Simulation summary

Compound, Symmetry, Case, Theory, Remark, Result
entrance-channel complex of the gas-phase WH2(O)F2 + BH3 → WH3(O)F + BH2F exchange reaction, -, singlet, PBE0-D3(BJ)//ωB97X-D3(BJ), not checked against measurements, ΔH(298 K) relative to separated reactants -106.3 kJ/mol
"fluorinated wurtzite ZnO(10-10), with 11.9 F per nm²", -, "C atom (in CH3; bonded to 3 H, and to Zn of the surface) of reacted GaMe3 (split into C2H6Ga (on F and O) and CH3 (on Zn)), coverage 0.75 per nm²", PBEsol ΔSCF on r²SCAN+rVV10 geometries, "not checked against measurements; the surface is metastable, as it has a lower form; other products may be lower", C 1s core-level shift relative to C bonded to 3 H and Ga in gas-phase GaMe3 0.26 eV
reaction Co(acac)2* → Co(acac)* + acac* on Co/Si-terminated CoSi(100) precovered with 10.2 H per nm², -, "1.56 nm² cell, acac: acetylacetonate", rev-vdW-DF2, DFT didn't follow the whole path, "length of the breaking Co-O bond in the transition state 2.38 angstrom; transition-state imaginary-mode wavenumber with immobile slab atoms, sign dropped 148 1/cm; q_ads(TS), net Bader charge -0.82 e; ZPVE correction to the forward barrier height -0.10 eV"
non-crystalline In–Ga–Zn oxide with [In]:[Ga]:[Zn] = 10:1:1, -, "In atom (neighbours O at 2.11, 2.12, 2.13, 2.21 and 2.21 Å; nearest metal In at 3.21 Å; 4.72 Å from the defect) at an O vacancy holding one H (charge 0; as H on metal; the missing O was bonded to 4 In; nearest metals In at 1.9 Å, In at 2.0 Å, In at 2.5 Å, In at 2.9 Å and In at 4.1 Å)", HSE06 on r²SCAN geometries, a learned potential made the glass; it may ionize in a larger cell; this form is never the stable one in HSE06, site-projected s spin magnetisation (PAW sphere) 0.002 electrons; α minus β p-electron population in the atom's PAW sphere 0.001 electrons; d component of the site-projected spin magnetisation (PAW sphere) 0.001 electrons
luzonite-type AlGa3As4, -, "Y_Ga, an ordered alloy", DFT-r2SCAN, -, "net atomic charge of Y from Bader analysis, defect charge state 0 1.80 e"
m-ZrO2, -, "N_i, net spin 0 μB at charge +1 and 1 μB at charge 0, in a metastable form at charge +1", DD-r²SCAN, "a lower electronic state was found; one charge is never the lowest (negative U); one vibration describes it poorly; the host also self-traps holes; such barriers missed their lab check, and real ones can be far lower", "classical hole-capture energy barrier from the crossing of the configuration-coordinate curves, initial charge 0 0.17 eV"
beryllium-doped AlAs (F-43m) with a dopant concentration of 6.8×10²⁰ atoms/cm³ (3.12% of the aluminum replaced), -, "periodic array of neutral dopants, at the undoped r2SCAN lattice, no spin-orbit coupling", HSE06 on r²SCAN geometries, not checked against measurements, "Fermi level penetration into the valence band (rigid bands of the pure host, same hole density) 0.150 eV; D(E_F) for rigid bands of the pure host at matched hole density 6.7e+21 per eV per cm³"
cubic BAs, No. 216, "H_i-Si_As associate, charge 0, Cs symmetry, atom: the defect's H, with 1 B and 1 Si as neighbours", DFT-r2SCAN, -, B–H–Si bond angle 144 deg
"GaF3(01-12), fivefold site", -, "ligand transfer F* + B(CH3)3 → CH3* + BF(CH3)2, which hands CH3 to a top Ga atom (originally bonded to 5 F), 2.01 nm² cell", r²SCAN+rVV10, this method missed its lab check on barriers; a lower path may exist, barrier height measured from the adsorbed state 0.23 eV; transition-state energy vs. reactants at infinite separation -0.58 eV; backward barrier from the adsorbed product state 0.60 eV
amorphous In-Ga-Zn oxide (In:Ga:Zn = 2:3:1), -, "O atom (bonded to 1 In and 2 Ga; to 3 Ga without the defect; 1.45 Å from the defect) at an O vacancy (charge +2; the missing O was bonded to 1 In and 2 Ga; nearest metals In at 1.9 Å, Ga at 2.5 Å, Ga at 2.6 Å, Ga at 3.0 Å and Ga at 3.3 Å)", DFT-r2SCAN, such values missed their lab check; a learned potential made the glass, ¹⁷O quadrupolar coupling constant C_Q 4.96 MHz; asymmetry parameter η of the electric field gradient tensor 0.50
c-BN, -, "B_i, net spin 0 μB at charge +1 and 1 μB at charge 0, in a metastable form at charge 0", DFT-r2SCAN, such values missed their lab check, "reorganization energy in charge state +1, from the optimized geometry of charge state 0 0.84 eV; Huang–Rhys factor S for relaxation in charge state +1 from the geometry of charge state 0 8.7; ħω_eff, charge state q = +1, along the +1/0 configuration coordinate 88 meV; reorganization energy in charge state 0, from the optimized geometry of charge state +1 0.52 eV; Huang–Rhys factor S for relaxation in charge state 0 from the geometry of charge state +1 5.8; ħω_eff, charge state q = 0, along the +1/0 configuration coordinate 76 meV"
interstitial Cl near the interface of HfO2/SiO2 on Si(001) (model 2), -, "1.7 Å into the amorphous SiO2 from interface 4, the lower (001) face of Si against SiO2, bonded to 1 Si at charge +1, bonded to 1 Hf + 1 Si at charge -1", TASK, one site in one model; its rebonding leaves an atom further out short of a bond; not converged with the cell's size; the same calculation in HSE06 missed its lab check, energy of the +1/0 charge transition level above the valence-band maximum of silicon 0.11 eV
P21/c Hf0.25Zr0.75O2 with 6.25% of the cations replaced by Ti, -, "stress-free, one quasi-random Zr23Hf7Ti2O64 cell", DFT-HSE06, not checked against measurements, calculated band-gap energy (counting any defect levels) 4.73 eV
low-density a-InGaZnO4 (ρ = 5.24 g/cm³), -, "O atom (neighbours Zn at 1.93 Å (which has 3 O), In at 2.11 Å (5 O), In at 2.14 Å (5 O); 3.42 Å from the defect) at an O vacancy (charge +2; the missing O was bonded to 2 Ga and 1 Zn; nearest metals Ga at 2.2 Å, Zn at 2.3 Å, Ga at 2.6 Å, Zn at 3.0 Å and Ga at 3.3 Å), 1 eV broadening, energy scale calibrated to ZnO's measured peak", r²SCAN with half a core hole, such values missed their lab check; a learned potential made the glass; the structure isn't a minimum in HSE06; includes a lasting rearrangement of the glass, "E_onset (O K-edge, σ = 0.25 Mb) 530.60 eV; centre of gravity of the oxygen K-edge X-ray absorption spectrum over 528–548 eV 538.48 eV; X-ray absorption peak energy E_p (O K edge, 1st of 4 peaks) 532.3 eV; O K-edge XAS peak position (peak 2 of 4) 534.4 eV; O K-edge absorption peak energy (3rd of 4 peaks) 537.3 eV; O K-edge NEXAFS peak position (4th of 4) 541.1 eV"
bare TiN(100) surface, -, "N atom (in C4H10N; bonded to 2 C, and to Ti of the surface) of the adsorbed product of the step Ta(NtBu)(NEt2)3 → Ta(NtBu)(NEt2)2* + NEt2*, coverage 0.86 per nm²", PBEsol ΔSCF on r²SCAN+rVV10 geometries, not checked against measurements; the product may have lower forms; the hole is probably overscreened in this small cell, "core-level N 1s binding-energy shift (relative to N bonded to 2 C and Ta in gaseous Ta(NtBu)(NEt2)3, after adding the adsorbate-free surface's work function) -2.15 eV"
Nb diffusion along the (10-12)[1-210] symmetric tilt grain boundary in hcp Ru, -, -, DFT-r2SCAN, this method missed its lab check, energy of substitutional Nb relative to the lowest-energy Nb configuration there 0.00 eV; energy of the Nb–vacancy complex on Ru sites above the most stable Nb configuration there 1.47 eV
non-crystalline In–Ga–Zn oxide with [In]:[Ga]:[Zn] = 1:3:6, -, "Zn atom (bonded to 4 O; 2.10 Å from the defect) at an O vacancy (charge +2; the missing O was bonded to 2 Ga and 2 Zn; nearest metals Zn at 2.1 Å, Ga at 2.5 Å, Zn at 2.5 Å, Ga at 3.3 Å and Ga at 3.3 Å)", LAK on r²SCAN geometries, "such values missed their lab check; a learned potential made the glass; includes a lasting rearrangement of the glass; the sign means little, as η is near 1", zinc-67 quadrupolar coupling C_Q 23.9 MHz
a Ga dangling bond (backed by three N) near the interface of SiO2 on the polar faces of GaN, -, "0.7 Å into the GaN from interface 1, the Ga face, (0001), of GaN against SiO2, total charge 0, reaction: Ga• + HCl → Ga-Cl + H", r²SCAN+rVV10, "one path at one site in one model; the released atom ends up bonded, not free; an end point may not be fully relaxed; more than one step, with one saddle converged; the path dips below its start; not checked against measurements", E_a (forward) 0.77 eV
the aqueous cleavage of the Si-N bond of SiF3-NHBH2 (a cluster model of SiBN) by HF, -, "3 further explicit waters, etchant at 1 mol/L, associative path", LC-ωPBE-D3(BJ)/SMD//B3LYP-D4, this method missed its lab check, "ΔG_RC relative to isolated reactants (T = 25 °C) 27.8 kJ/mol; ΔG(separated reactants → TS1) for Si-F formation with 2 H transfers at 25 °C 34.2 kJ/mol; Gibbs free energy of the first intermediate (adduct) relative to the separated reactants at 25 °C 4.6 kJ/mol; ΔG‡ of TS2 (2 H transfers) measured from the separated reactants at 25 °C 40.6 kJ/mol; relative Gibbs energy of the adduct INT2 (25 °C, separated reactants as zero) 19.7 kJ/mol; G_rel of the product complex (25 °C, reference: infinitely separated reactants) -35.7 kJ/mol"
"Si-O bond breaking by H2O, with assistance from NH3, in the water-solvated Si(OSiH3)3-OSiH3 cluster model of SiO2", -, "3 further explicit waters, etchant at 1 mol/L, associative path", PBE0-D3(BJ)/SMD//B3LYP-D4, this method missed its lab check, ΔG‡ at 25 °C (maximum rise in G from the reactants or any prior minimum) 71.7 kJ/mol; base-10 logarithm of the per-bond Eyring rate in s⁻¹ at 25 °C and an etchant concentration of 1 mol L⁻¹ 0.2
cubic NiSi2, No. 225, "Fe diffusion by exchange with a vacancy, on Ni's site, paired with a vacancy of Ni", DFT-r2SCAN, not checked against measurements; activation energies built on it missed their lab check, "3D migration barrier 4.44 eV; E_saddle,max (solute hops) − E_min (solute–vacancy pair) 4.44 eV"
otherwise uncovered germanium (001) surface with 2×1 periodicity, -, "reaction Al(CH3)2* → AlCH3* + CH3* (decomposition of an adsorbed fragment; the group's CH3 moves to a surface Ge atom that is three or more bonds from its site, and its Al atom bonds to a surface Ge atom that is bonded to its site) at neighbouring atoms of two dimers in one row (Ge-Al(CH3)2 and Ge-CH3), 2.56 nm² cell", rev-vdW-DF2//r²SCAN+rVV10, "r2SCAN+rVV10 missed its lab check on barriers; a higher saddle may lie on the way; may be too high, as neighbouring dimers tilt alike at a saddle; the surface rearranged as it relaxed", E_a (relative to an intermediate) 0.62 eV; reverse barrier height with respect to an intermediate 0.68 eV
hydroxyl-covered monoclinic HfO2(-111) with OH densities of 2.3 nm⁻² (terminal) and 2.3 nm⁻² (bridging), -, "surface O atom (bonded to 2 Hf, and to Cu of the adsorbate; 0.7 Å below the adsorbate-free surface's top heavy atom) beside the adsorbed product of the step O-H* + Cu(hfac)(vtms) → O-Cu(vtms)* + Hhfac (vtms = vinyltrimethylsilane), coverage 0.76 per nm²", r²SCAN on r²SCAN+rVV10 geometries, "the product may have lower forms; less sure, as electrons probably drifted into a level that the hole pulls down", "QTAIM charge of O in the presence of the core hole, including the hole's charge -0.77 e"
non-crystalline In–Ga–Zn oxide with [In]:[Ga]:[Zn] = 3:1:1, -, "Zn atom (neighbours O at 1.94, 2.01 and 2.05 Å; H at 1.64 Å; nearest metal In at 3.10 Å; 1.64 Å from the defect) at an O vacancy with one H 4.0 Å away (charge -1; as H on metal; the missing O was bonded to 2 In and 2 Zn; the metals nearest to the vacant site are Ga at 1.6 Å, In at 1.6 Å, Zn at 2.1 Å, Ga at 3.2 Å and Zn at 3.4 Å)", DFT-r2SCAN, "not checked against measurements; a learned potential made the glass; it may ionize in a larger cell; metals trap two of the electrons, and in HSE06 such forms are almost never as stable as charge +1; without the cell's charged background, about 0.2 eV higher per unit of positive charge; with the core hole its sign may differ", initial-state Zn 1s core-level binding energy shift relative to the Zn average in the defect-free film 0.17 eV; initial-state zinc 1s core-electron binding energy minus that of the same atom without the defect 0.33 eV
"SiH(SiH3)F-SiH3 + ClO⁻ reaction in water (Si–Si bond oxidation, silicon cluster model)", -, "3 further explicit waters, etchant at 1 mol/L, multistep oxidation", ωB97M-V/C-PCM//B3LYP-D4, "this method missed its lab check; the change with temperature is unreliable; only the oxidant's O transfer was searched, and its Cl transfer may be much faster", base-10 logarithm of the per-bond Eyring rate in s⁻¹ at 80 °C and an etchant concentration of 1 mol L⁻¹ 6.5
reaction TiCl4(thf)(g) + e⁻ → TiCl4⁻(g) + THF(g), -, thf: tetrahydrofuran, ωB97M-V//ωB97X-D3(BJ), not checked against measurements, thermodynamic energy threshold E_thr at 0 K -2.49 eV
second transition state in the aqueous cleavage of the Si-C bond of Si(OH)3-CH2Si(OH)3 (a cluster model of SiC or SiCO) by HF, -, "3 further explicit waters, etchant at 1 mol/L, associative path; at this point: Si-C breaks and 3 H transfers", ωB97M-V/SMD//B3LYP-D4, -, Wiberg index of the scissile Si–C bond to the leaving group 0.14; charge of the central Si in Knizia's intrinsic atomic orbital scheme 1.96 e; IAO charge on the leaving C -1.28 e
quartz (SiO2), No. 154, "K_i-C_O associate, net spin 2 μB at charge +1 and 1 μB at charge 0, in a metastable form at charge +1", DD-r²SCAN, -, (0/+) level relative to the valence band maximum 4.15 eV; (0/+) level's depth below the conduction band minimum 6.43 eV
4H-SiC, No. 186, "Ga_Si-B_C associate, 4H polytype, charge 0, on the C site with 4 Si at 1.89 Å and the Si site with 4 C at 1.89 to 1.90 Å, atom: Si with 3 C at 1.87 to 1.91 Å and 1 B at 1.92 Å, 1.9 Å from the defect", r²SCAN ΔSCF, such values missed their lab check; the frozen core may make Si's shifts 10 to 20% too large, Si 2p BE shift referenced to the same crystallographic site in the pristine host -0.59 eV; Si 2p BE shift referenced to the mean over Si sites in the pristine host -0.61 eV; initial-state Si 2p binding-energy shift with respect to the corresponding site in the pristine crystal -0.49 eV; core-hole screening component of the silicon 2p XPS chemical shift vs. the same crystallographic site in the defect-free crystal -0.10 eV
gas-phase dissociative ionization e⁻ + Te(NH2)(NHtBu) → Te(NHtBu) + NH2⁺ + 2 e⁻, -, -, r²SCAN-D4//ωB97X-D3(BJ), not checked against measurements, thermodynamic energy threshold E_thr at 0 K 13.13 eV
antipolar orthorhombic (Pbca) HfO2 with Ho on 12.5% of the cation sites and compensating vacancies on 3.12% of the O sites, -, "stress-free, one quasi-random Hf28Ho4O62 cell", HSE06 on r²SCAN+rVV10 geometries, not checked against measurements; 4f levels left out, "highest occupied level relative to that of the polar Pca2_1 phase, aligned at the anions -0.07 eV; anion-aligned conduction band edge, with the polar Pca21 phase's conduction band edge as zero -0.03 eV"
reaction Ti(C6H6)2* → Ti(cyclo[CCHCHCHCHCH])(C6H6)* + H* on Si/Ti-terminated Ti5Si3(0001), -, -, harmonic transition-state theory on optB88-vdW//rev-vdW-DF2, the same calculation in rev-vdW-DF2 missed its lab check on barriers; the program warned about an electronic state, "log10 of the forward rate coefficient in s⁻¹ at 200 °C 12.0; log10 of the forward rate coefficient in s⁻¹ at 300 °C 12.2; log10 of the forward rate coefficient in s⁻¹ at 400 °C 12.3; log10 of the reverse rate constant in s⁻¹ at 300 °C, per site at unit coverages -10.5; log10 of the reaction probability per incident gas molecule at 300 °C 0.0"